Simulation summary

| Formula | Symmetry | Case | Method | Remark | Result | expt. |
|---|---|---|---|---|---|---|
| Mg3Pb5S7Se | R3m | (0001) in-plane biaxial strain of +0.8% | PBE0 | - | calculated band gap 1.17 eV | - |
| LuSbV2O8 | I-4m2 | - | PBE+U | - | net magnetic moment μ 0.00 Bohr magnetons per atom | - |
| NaCuS (sodium copper sulfide) | P4/nmm | (001) in-plane biaxial strain of +1% | LDA | - | CBM effective mass 0.11 m_0 | - |
| Sn4Ge7Si | P3m1 | - | PET-OMAD-S (machine-learned potential) | - | polycrystalline shear modulus in the Voigt-Reuss-Hill approximation 24.51 GPa; Hill Young's modulus E_H 63.79 GPa; C11 86.34 GPa; C12 36.48 GPa; C13 32.07 GPa; C33 109.3 GPa | - |
| Al8Te2Se5S | P3m1 | - | PBE+D3(BJ) | - | density 3.643 g cm⁻³; mean NN distance 2.489 Å; unit-cell parameter a 3.795 Å; c-axis length 32.83 Å; mean distance d_avg of the 4 nearest atoms from the Al site 2.512 Å | - |
| Pd | - | - | PBE | - | C44 63.61 GPa; Poisson's ratio (Voigt–Reuss–Hill average) 0.383; polycrystalline longitudinal elastic wave velocity v_l 4.441 km/s; transverse wave speed c_T in a polycrystalline solid 1.932 km/s; Debye temperature from elastic constants 261.7 K | C44 71.73 GPa (cubic, single crystal, 300 K), Poisson's ratio 0.39 (fcc), longitudinal speed of sound 4540 m/s (fcc, 293 K), transverse speed of sound 1.9 km/s (fcc), Debye temperature 275 K (fcc, calorimetric, approximate) |
| cubic RbCdF3 | Pm-3m | - | PBEsol | - | lowest optical-branch frequency at the BZ center (negative for an imaginary mode) 54.94 cm-1 | - |
| cubic BaTiO3 | Pm-3m | - | PBE | doubtful | directional harmonic mean hole mass ⟨1/m_h*⟩⁻¹ 1.173 m_0 | - |